DFT results

- Ca4GeSb [P4/mmm]: r²SCAN electrons per atom (filled shells, Sb 5p) 5.0, band centre from the Fermi level (filled shells, Sb 5p) -3.05 eV
- Cu3Rh2Y [P6/mmm]: r²SCAN electrons per atom (filled shells, Y 4d) 1.9, band centre from the Fermi level (filled shells, Y 4d) -2.90 eV, electrons per atom (filled shells, Rh 4d) 8.5, band centre from the Fermi level (filled shells, Rh 4d) -2.30 eV, electrons per atom (filled shells, Cu 3d) 9.7, band centre from the Fermi level (filled shells, Cu 3d) -2.87 eV
- Suzuki-type VLi6Cl8: r2SCAN+U electrons per atom (filled shells, V 3d) 3.7, band centre from the valence band top (filled shells, V 3d) -0.84 eV, electrons per atom (filled shells, Cl 3p) 5.7, band centre from the valence band top (filled shells, Cl 3p) -3.69 eV
- Zn3PdSr [Cmcm]: r²SCAN electrons per atom (filled shells, Pd 4d) 9.7, band centre from the Fermi level (filled shells, Pd 4d) -3.08 eV, electrons per atom (filled shells, Zn 3d) 10, band centre from the Fermi level (filled shells, Zn 3d) -7.43 eV